[GGA-PBEsol] ScAuGaAl4 [P4/mmm]: lowest Γ-point phonon frequency excluding acoustic modes (imaginary reported as negative) = 83.76 cm⁻¹, 300 K lattice-scattering resistivity in the basal plane = 24.23 μΩ cm, ρ_c (phonon-limited, 300 K) = 37.43 μΩ cm, electron-phonon coupling strength λ = 0.721, electron mean free path (EMFP) at 300 K = 5.883 nm
[TM] AlMoNbTi [P4mm], [001], [110] shear strain component = +3.6%: mean density of states in a window of roughly ±0.2 eV centred on E_F = 0.502 states/eV per atom, average v_F = 2.864 10⁵ m/s, E(ε) − E(0) = 5.606 meV atom⁻¹, τ = 3.014 GPa
[GGA-PBEsol] Hg2SeS [C2/m], on the lattice of Pb2SeS: lowest Γ-point phonon frequency excluding acoustic modes (imaginary reported as negative) = -62.87 cm⁻¹
[HSE] Zr2LiS4 [P2/m]: computed bandgap energy = 0.00 eV
[r²SCAN] Sr6Ca2N4Se [R3m], -0.8% biaxial strain in the (0001) plane: volume = 26.5 Å³ per atom
[LDA] NaHSeO₄ [I4̄]: computed min. direct gap = 3.507 eV
[HISS] HgMg₂STe₂ [Imm2]: computed min. direct gap = 2.132 eV, hole effective mass (harmonic mean over directions) = 0.392 m₀
[r²SCAN] CoCeGe₃ [I4mm], -0.5% [100] uniaxial strain: mean density of states in a window of roughly ±0.2 eV centred on E_F = 0.975 states/eV per atom, E(ε) − E(0) = 0.236 meV atom⁻¹, uniaxial tensile stress (negative in compression) = -0.803 GPa
[r2SCAN+D3(BJ)-ATM] HfRaO₃ [Pm3̄m]: volume = 14.9 Å³ per atom
[HSE] GaHf₄C₂Se [P6̄m2]: computed bandgap energy = 0.00 eV
[GGA-PBEsol] NbTiGe [Ima2]: formation enthalpy = -0.56 eV atom⁻¹
[r2SCAN+rVV10] Sn₃TeSe₅ [R3], biaxially strained by +0.75% in the (0001) plane: lowest Γ-point phonon frequency excluding acoustic modes (imaginary reported as negative) = 58.48 cm⁻¹
[GW (G₀W₀@r2SCAN)] ZrZnO₃ [Pnma]: computed bandgap energy = 4.71 eV
[MACE-MPA-0 (machine-learned potential)] CdAgCuGeS₂Te₂ [P1]: volume = 26.4 Å³ per atom
[HSE] TaPt [P4/nmm]: mean density of states in a window of roughly ±0.2 eV centred on E_F = 0.323 states/eV per atom, average v_F = 7.398 10⁵ m/s
[HSE] RuMg₂H₆ [Fm3̄m]: computed bandgap energy = 4.42 eV